Task: estimate the scalar-relativistic r2SCAN result for a pair of neutral Ba and Ir atoms in vacuum (most stable electronic state found within the spin-unrestricted approach).
Answer: total spin squared ⟨S²⟩ at an interatomic distance of 0.4 Å 0.76, total spin squared ⟨S²⟩ at an interatomic distance of 0.45 Å 3.76, total spin squared ⟨S²⟩ at an interatomic distance of 0.5 Å 3.76, total spin squared ⟨S²⟩ at an interatomic distance of 0.6 Å 3.76, total spin squared ⟨S²⟩ at an interatomic distance of 0.7 Å 3.76 and total spin squared ⟨S²⟩ at an interatomic distance of 0.8 Å 3.76

Q: What does scalar-relativistic r2SCAN give for a pair of neutral La and Os atoms in vacuum (most stable electronic state found within the spin-unrestricted approach)?
A: The total spin squared ⟨S²⟩ at an interatomic distance of 1.5 Å is 0.75, the total spin squared ⟨S²⟩ at an interatomic distance of 1.6 Å is 0.76, the total spin squared ⟨S²⟩ at an interatomic distance of 1.8 Å is 0.76 and the total spin squared ⟨S²⟩ at an interatomic distance of 2 Å is 0.76.

Task: estimate the scalar-relativistic r2SCAN result for a pair of neutral Cr and Hg atoms in vacuum (most stable electronic state found within the spin-unrestricted approach).
Answer: total spin squared ⟨S²⟩ at an interatomic distance of 0.7 Å 2.03, total spin squared ⟨S²⟩ at an interatomic distance of 0.8 Å 2.03, total spin squared ⟨S²⟩ at an interatomic distance of 0.9 Å 2.02, total spin squared ⟨S²⟩ at an interatomic distance of 1 Å 2.02, total spin squared ⟨S²⟩ at an interatomic distance of 1.1 Å 2.02 and total spin squared ⟨S²⟩ at an interatomic distance of 1.2 Å 6.01

Q: What does scalar-relativistic r2SCAN give for a pair of neutral Cu and Lu atoms in vacuum (most stable electronic state found within the spin-unrestricted approach)?
A: The total spin squared ⟨S²⟩ at an interatomic distance of 0.8 Å is 2.04, the total spin squared ⟨S²⟩ at an interatomic distance of 0.9 Å is 2.03, the total spin squared ⟨S²⟩ at an interatomic distance of 1 Å is 2.05, the total spin squared ⟨S²⟩ at an interatomic distance of 1.1 Å is 2.09, the total spin squared ⟨S²⟩ at an interatomic distance of 1.2 Å is 2.13 and the total spin squared ⟨S²⟩ at an interatomic distance of 1.3 Å is 2.16.